Compound, Case, Method, Remark, "Log10 of the rate constant of crossing the barrier in s⁻¹ (from the adsorbed state, 100 °C)", "Log10 of the rate constant of crossing the barrier in s⁻¹ (from the adsorbed state, 200 °C)", "Log10 of the rate constant of crossing the barrier in s⁻¹ (from the adsorbed state, 300 °C)", "Log10 of the rate constant of crossing the barrier in s⁻¹ (from the adsorbed state, 400 °C)"
α-cristobalite SiO2(101) surface with 4.9 single silanol groups/nm², "reaction O-H* + InMe2(dmp) → O-InMe(dmp)* + CH4 (first ligand exchange; dmp = 3-dimethylaminopropyl), 1.63 nm² cell", transition-state theory on HSE06-D3(BJ)//r2SCAN+rVV10, r2SCAN+rVV10 missed its lab check on barriers, 4.7, 6.5, 7.7, 8.5